Simulation summary

Within r²SCAN+rVV10, Tl(NH3)2Cl in C2/c is found to have an rms atomic displacement of thallium per Cartesian direction at 298 K of 0.221 Å, an rms atomic displacement of nitrogen per Cartesian direction at 298 K of 0.214 Å, an rms atomic displacement of hydrogen per Cartesian direction at 298 K of 0.317 Å and an rms atomic displacement of chlorine per Cartesian direction at 298 K of 0.193 Å.

orthorhombic Sr$_{5}$As$_{2}$OSe in Cmc2$_{1}$ was studied in r²SCAN+rVV10, where its rms atomic displacement of strontium per Cartesian direction at 298 K equals 0.110 Å, its rms atomic displacement of arsenic per Cartesian direction at 298 K equals 0.105 Å, its rms atomic displacement of oxygen per Cartesian direction at 298 K equals 0.117 Å and its rms atomic displacement of selenium per Cartesian direction at 298 K equals 0.109 Å.

Within r2SCAN, Co3InN in Pm-3m is found to have an rms atomic displacement of cobalt per Cartesian direction at 298 K of 0.067 Å, an rms atomic displacement of indium per Cartesian direction at 298 K of 0.063 Å and an rms atomic displacement of nitrogen per Cartesian direction at 298 K of 0.063 Å.

Within r2SCAN, orthorhombic Cd$_{2}$OS in Cmc2$_{1}$ is found to have an rms atomic displacement of cadmium per Cartesian direction at 298 K of 0.124 Å, an rms atomic displacement of oxygen per Cartesian direction at 298 K of 0.117 Å and an rms atomic displacement of sulfur per Cartesian direction at 298 K of 0.121 Å.

Within r²SCAN+rVV10, monoclinic ZnAl$_{2}$Te$_{2}$Se$_{2}$ in C2 is found to have an rms atomic displacement of zinc per Cartesian direction at 298 K of 0.120 Å, an rms atomic displacement of aluminum per Cartesian direction at 298 K of 0.105 Å, an rms atomic displacement of tellurium per Cartesian direction at 298 K of 0.103 Å and an rms atomic displacement of selenium per Cartesian direction at 298 K of 0.105 Å.

orthorhombic SrGeSe$_{2}$ in Pmc2$_{1}$ was studied in r²SCAN+rVV10, where its rms atomic displacement of strontium per Cartesian direction at 298 K equals 0.101 Å, its rms atomic displacement of germanium per Cartesian direction at 298 K equals 0.111 Å and its rms atomic displacement of selenium per Cartesian direction at 298 K equals 0.102 Å.

Within r²SCAN+U, monoclinic RbWO(P$_{2}$O$_{7}$) in P2$_{1}$/c is found to have an rms atomic displacement of rubidium per Cartesian direction at 298 K of 0.142 Å, an rms atomic displacement of tungsten per Cartesian direction at 298 K of 0.080 Å, an rms atomic displacement of phosphorus per Cartesian direction at 298 K of 0.082 Å and an rms atomic displacement of oxygen per Cartesian direction at 298 K of 0.117 Å.

Within r2SCAN, monoclinic SiO$_{2}$ in P2$_{1}$/c is found to have an rms atomic displacement of silicon per Cartesian direction at 298 K of 0.092 Å and an rms atomic displacement of oxygen per Cartesian direction at 298 K of 0.133 Å.

rhombohedral Mn$_{2}$CrVSe$_{6}$ in R3 was studied in r2SCAN, where its rms atomic displacement of manganese per Cartesian direction at 298 K equals 0.092 Å, its rms atomic displacement of chromium per Cartesian direction at 298 K equals 0.085 Å, its rms atomic displacement of vanadium per Cartesian direction at 298 K equals 0.090 Å and its rms atomic displacement of selenium per Cartesian direction at 298 K equals 0.092 Å.

Within r²SCAN+rVV10, rhombohedral Zn$_{3}$In$_{2}$Se$_{6}$ in R3 is found to have an rms atomic displacement of zinc per Cartesian direction at 298 K of 0.121 Å, an rms atomic displacement of indium per Cartesian direction at 298 K of 0.113 Å and an rms atomic displacement of selenium per Cartesian direction at 298 K of 0.107 Å.

Within r²SCAN+U, orthorhombic Ni(O$_{2}$)F in C222$_{1}$ is found to have an rms atomic displacement of nickel per Cartesian direction at 298 K of 0.087 Å, an rms atomic displacement of oxygen per Cartesian direction at 298 K of 0.089 Å and an rms atomic displacement of fluorine per Cartesian direction at 298 K of 0.095 Å.

monoclinic BaAg$_{2}$SnSe$_{2}$S$_{2}$ in C2 was studied in r²SCAN+rVV10, where its rms atomic displacement of silver per Cartesian direction at 298 K equals 0.169 Å, its rms atomic displacement of barium per Cartesian direction at 298 K equals 0.121 Å, its rms atomic displacement of tin per Cartesian direction at 298 K equals 0.108 Å, its rms atomic displacement of selenium per Cartesian direction at 298 K equals 0.120 Å and its rms atomic displacement of sulfur per Cartesian direction at 298 K equals 0.121 Å.

quartz-type BPO4 in P3121 was studied in r2SCAN, where its rms atomic displacement of boron per Cartesian direction at 298 K equals 0.065 Å, its rms atomic displacement of phosphorus per Cartesian direction at 298 K equals 0.056 Å and its rms atomic displacement of oxygen per Cartesian direction at 298 K equals 0.079 Å.

Within r²SCAN+U, triclinic SrMo$_{3}$(BO$_{3}$)$_{4}$ in P1 is found to have an rms atomic displacement of strontium per Cartesian direction at 298 K of 0.087 Å, an rms atomic displacement of molybdenum per Cartesian direction at 298 K of 0.061 Å, an rms atomic displacement of boron per Cartesian direction at 298 K of 0.074 Å and an rms atomic displacement of oxygen per Cartesian direction at 298 K of 0.090 Å.

NbP2O7 in P21 was studied in r2SCAN, where its rms atomic displacement of niobium per Cartesian direction at 298 K equals 0.072 Å, its rms atomic displacement of phosphorus per Cartesian direction at 298 K equals 0.081 Å and its rms atomic displacement of oxygen per Cartesian direction at 298 K equals 0.108 Å.

Within r2SCAN, orthorhombic SrCu$_{2}$GeSe$_{4}$ in Ama2 is found to have an rms atomic displacement of strontium per Cartesian direction at 298 K of 0.118 Å, an rms atomic displacement of copper per Cartesian direction at 298 K of 0.129 Å, an rms atomic displacement of germanium per Cartesian direction at 298 K of 0.094 Å and an rms atomic displacement of selenium per Cartesian direction at 298 K of 0.102 Å.

Ca3F7 in C2/m was studied in r2SCAN, where its rms atomic displacement of calcium per Cartesian direction at 298 K equals 0.092 Å and its rms atomic displacement of fluorine per Cartesian direction at 298 K equals 0.110 Å.

rhombohedral HgIn$_{4}$As$_{4}$Se in R3m was studied in r²SCAN+rVV10, where its rms atomic displacement of mercury per Cartesian direction at 298 K equals 0.187 Å, its rms atomic displacement of indium per Cartesian direction at 298 K equals 0.121 Å, its rms atomic displacement of arsenic per Cartesian direction at 298 K equals 0.114 Å and its rms atomic displacement of selenium per Cartesian direction at 298 K equals 0.138 Å.

Within r²SCAN+U, cubic CaMo$_{2}$O$_{4}$ in Fd-3m is found to have an rms atomic displacement of calcium per Cartesian direction at 298 K of 0.086 Å, an rms atomic displacement of molybdenum per Cartesian direction at 298 K of 0.073 Å and an rms atomic displacement of oxygen per Cartesian direction at 298 K of 0.087 Å.

Na2SO4 in Cmcm was studied in r2SCAN, where its rms atomic displacement of sodium per Cartesian direction at 298 K equals 0.142 Å, its rms atomic displacement of sulfur per Cartesian direction at 298 K equals 0.091 Å and its rms atomic displacement of oxygen per Cartesian direction at 298 K equals 0.134 Å.

orthorhombic C$_{2}$H$_{6}$N$_{4}$O$_{4}$PRb in Fdd2 was studied in r²SCAN+rVV10, where its rms atomic displacement of rubidium per Cartesian direction at 298 K equals 0.138 Å, its rms atomic displacement of carbon per Cartesian direction at 298 K equals 0.115 Å, its rms atomic displacement of phosphorus per Cartesian direction at 298 K equals 0.107 Å, its rms atomic displacement of oxygen per Cartesian direction at 298 K equals 0.133 Å, its rms atomic displacement of nitrogen per Cartesian direction at 298 K equals 0.135 Å and its rms atomic displacement of hydrogen per Cartesian direction at 298 K equals 0.178 Å.

Within r2SCAN, BaGeB2S6 in P1 is found to have an rms atomic displacement of barium per Cartesian direction at 298 K of 0.115 Å, an rms atomic displacement of germanium per Cartesian direction at 298 K of 0.083 Å, an rms atomic displacement of boron per Cartesian direction at 298 K of 0.088 Å and an rms atomic displacement of sulfur per Cartesian direction at 298 K of 0.089 Å.

Within r²SCAN+rVV10, monoclinic BiSb$_{3}$Te$_{6}$ in Cm is found to have an rms atomic displacement of bismuth per Cartesian direction at 298 K of 0.121 Å, an rms atomic displacement of antimony per Cartesian direction at 298 K of 0.127 Å and an rms atomic displacement of tellurium per Cartesian direction at 298 K of 0.110 Å.

Within r²SCAN+U, monoclinic NiCo$_{2}$SiO$_{4}$ in Cm is found to have an rms atomic displacement of nickel per Cartesian direction at 298 K of 0.091 Å, an rms atomic displacement of cobalt per Cartesian direction at 298 K of 0.089 Å, an rms atomic displacement of silicon per Cartesian direction at 298 K of 0.074 Å and an rms atomic displacement of oxygen per Cartesian direction at 298 K of 0.088 Å.

Within r²SCAN+rVV10, BaAgAuGeS4 in C2 is found to have an rms atomic displacement of silver per Cartesian direction at 298 K of 0.165 Å, an rms atomic displacement of barium per Cartesian direction at 298 K of 0.125 Å, an rms atomic displacement of gold per Cartesian direction at 298 K of 0.130 Å, an rms atomic displacement of germanium per Cartesian direction at 298 K of 0.103 Å and an rms atomic displacement of sulfur per Cartesian direction at 298 K of 0.119 Å.

Within r2SCAN, orthorhombic CdSeO$_{4}$ in Pmn2$_{1}$ is found to have an rms atomic displacement of cadmium per Cartesian direction at 298 K of 0.112 Å, an rms atomic displacement of selenium per Cartesian direction at 298 K of 0.093 Å and an rms atomic displacement of oxygen per Cartesian direction at 298 K of 0.123 Å.

trigonal BaSrV$_{4}$N$_{8}$ in P-31m was studied in r2SCAN, where its rms atomic displacement of barium per Cartesian direction at 298 K equals 0.088 Å, its rms atomic displacement of strontium per Cartesian direction at 298 K equals 0.092 Å, its rms atomic displacement of vanadium per Cartesian direction at 298 K equals 0.065 Å and its rms atomic displacement of nitrogen per Cartesian direction at 298 K equals 0.088 Å.

triclinic Pd(AsF$_{6}$)$_{2}$ in P-1 was studied in r²SCAN+rVV10, where its rms atomic displacement of palladium per Cartesian direction at 298 K equals 0.112 Å, its rms atomic displacement of arsenic per Cartesian direction at 298 K equals 0.119 Å and its rms atomic displacement of fluorine per Cartesian direction at 298 K equals 0.153 Å.

Within r²SCAN+rVV10, HgCd2S3 in Cmc21 is found to have an rms atomic displacement of mercury per Cartesian direction at 298 K of 0.176 Å, an rms atomic displacement of cadmium per Cartesian direction at 298 K of 0.143 Å and an rms atomic displacement of sulfur per Cartesian direction at 298 K of 0.129 Å.

Within r2SCAN, rhombohedral Pd$_{3}$S$_{2}$ in R32 is found to have an rms atomic displacement of palladium per Cartesian direction at 298 K of 0.089 Å and an rms atomic displacement of sulfur per Cartesian direction at 298 K of 0.084 Å.

BaAu2SnSe4 in I222 was studied in r²SCAN+rVV10, where its rms atomic displacement of barium per Cartesian direction at 298 K equals 0.153 Å, its rms atomic displacement of gold per Cartesian direction at 298 K equals 0.146 Å, its rms atomic displacement of tin per Cartesian direction at 298 K equals 0.125 Å and its rms atomic displacement of selenium per Cartesian direction at 298 K equals 0.137 Å.

Within r2SCAN, CaCuIrO5 in P1 is found to have an rms atomic displacement of calcium per Cartesian direction at 298 K of 0.094 Å, an rms atomic displacement of copper per Cartesian direction at 298 K of 0.094 Å, an rms atomic displacement of iridium per Cartesian direction at 298 K of 0.065 Å and an rms atomic displacement of oxygen per Cartesian direction at 298 K of 0.095 Å.